Crystal  Space group  Method  Result
Rb2NbSe3  P-1  HSE06  computed smallest valence-to-conduction band separation at the same k-point 2.04 eV; computed band gap with SOC 1.89 eV
MgIr3(SO4)6  R3  HSE06  computed smallest valence-to-conduction band separation at the same k-point 0.66 eV
Sr4Bi2S  Cmce  HSE06  computed smallest valence-to-conduction band separation at the same k-point 1.04 eV; computed band gap with SOC 0.60 eV; computed minimum direct band gap with spin-orbit coupling 0.60 eV
SnC2O4  C2/c  GW (G0W0 from r2SCAN)  computed smallest valence-to-conduction band separation at the same k-point 5.28 eV; QP weight at the VBM 0.80; quasiparticle renormalization factor Z at the CBM 0.80; computed band gap with SOC 5.25 eV; computed minimum direct band gap with spin-orbit coupling 5.27 eV
RbLiTlCl3  P2_1/m  r2SCAN+rVV10  computed smallest valence-to-conduction band separation at the same k-point 4.16 eV; computed band gap with SOC 3.97 eV
K2LiPa3S8  Cm  HSE06  computed smallest valence-to-conduction band separation at the same k-point 0.70 eV
Fr2NaGa3F12  R-3m  HSE06  computed smallest valence-to-conduction band separation at the same k-point 7.94 eV; computed band gap with SOC 7.74 eV; computed minimum direct band gap with spin-orbit coupling 7.79 eV
Rb3Pb2NpS6  C2/m  HSE06  computed smallest valence-to-conduction band separation at the same k-point 1.43 eV